HSE run on sodium aluminum zirconium sulfide Na2Al2ZrS6 [#12] finished: calculated Eg^dir = 2.77 eV, calculated fundamental gap including spin–orbit effects = 2.42 eV
r²SCAN+rVV10 run on Gd3Te2Se2 [#12] finished: electronic density of states N(EF) with SO coupling = 0.32 per eV per atom
r²SCAN+rVV10 run on C8H4CuN2O4 [Pnma] finished: average QTAIM atomic volume of Cu = 10.0 Å^3, average QTAIM atomic volume of C = 8.4 Å^3, average QTAIM atomic volume of O = 16.3 Å^3, average QTAIM atomic volume of N = 11.9 Å^3, average QTAIM atomic volume of H = 5.0 Å^3
r²SCAN shifted to the HSE06 gap run on CuScSnSeS2 [#63] finished: a-axis refractive index at 589 nm = 3.95, n (E ∥ b, λ = 589 nm) = 3.88, nc(589 nm) = 3.80
r²SCAN+rVV10 run on C12H10Cl2Cu2N2 [#14] finished: average Bader charge of N = -1.31 e, average Bader charge of H = 0.08 e, average Bader charge of Cu = 0.66 e, average Bader charge of C = 0.16 e, average Bader charge of Cl = -0.67 e
r²SCAN run on cesium thallium lead fluoride Cs4TlPb3F12 [#229] finished: average Bader charge of Cs = 0.92 e, average Bader charge of Tl = 1.26 e, average Bader charge of Pb = 1.60 e, average Bader charge of F = -0.81 e
r²SCAN run on Ag-Au-Zn compound Ag5AuZn2 [#55] finished: formation enthalpy = -0.06 eV atom⁻¹
HSE run on rubidium neodymium yttrium oxide Rb3Nd2YO6 [#12] (remark: 4f levels left out) finished: calculated Eg^dir = 4.96 eV